Task: estimate the SevenNet-l3i5 (machine-learned potential) result for Cd2 Cl1 F1 O1 in #67 (remark: without LO-TO splitting).
Answer: ω_max(Γ) 528 cm⁻¹